Computed values

crystal & case & method & remark & quadrupole coupling C_Q of ²H [MHz] & field-gradient asymmetry η \\
\hline
amorphous InGaZnO4 of low density (4.75 g/cm³) & H atom (of a hydroxyl; nearest O at 0.977 and 1.97 Å; its O has In at 2.08 Å (which has 4 O), In at 2.18 Å (6 O)) at interstitial H (charge -1; as a hydroxyl; nearest metals In at 2.6 Å, Zn at 2.7 Å, In at 2.7 Å, Ga at 3.0 Å and Ga at 3.1 Å) & LAK on r²SCAN geometries & such values missed their lab check, which had only other elements; a learned potential made the glass; metals trap two of the electrons, and in HSE06 such forms are almost never as stable as charge +1 & 0.257 & 0.07 \\
non-crystalline In–Ga–Zn oxide with [In]:[Ga]:[Zn] = 2:1:1 & H atom (of a hydroxyl; nearest O at 0.978 and 2.07 Å; its O has Ga at 2.12 Å (which has 6 O), In at 2.18 Å (6 O), In at 2.33 Å (6 O)) at interstitial H (charge +1; as a hydroxyl; nearest metals In at 2.6 Å, In at 2.8 Å, Ga at 2.8 Å, In at 2.9 Å and Ga at 3.1 Å) & LAK on r²SCAN geometries & such values missed their lab check, which had only other elements; a learned potential made the glass & 0.262 & 0.06 \\
amorphous In-Ga-Zn oxide (In:Ga:Zn = 1:1:4) & H atom (of a hydroxyl; nearest O at 0.980 and 2.08 Å; its O has Zn at 1.96 Å (which has 4 O), Zn at 2.01 Å (4 O), In at 2.36 Å (5 O)) at interstitial H (charge +1; as a hydroxyl; nearest metals Zn at 2.3 Å, Zn at 2.4 Å, Zn at 2.5 Å, Zn at 2.6 Å and In at 2.7 Å) & LAK on r²SCAN geometries & such values missed their lab check, which had only other elements; a learned potential made the glass & 0.250 & 0.02 \\
amorphous InZnO_x (In/Zn = 1/1) & H atom (neighbours In at 1.82 Å (which has 5 O), In at 2.04 Å (5 O); nearest O at 2.37 and 2.43 Å) at interstitial H (charge -1; as H on metal; nearest metals In at 1.8 Å, In at 2.0 Å, In at 2.9 Å, In at 2.9 Å and In at 3.0 Å) & HSE06 on r²SCAN geometries & such values missed their lab check, which had only other elements; a learned potential made the glass; usually not the lowest form at this charge & 0.044 & 0.64 \\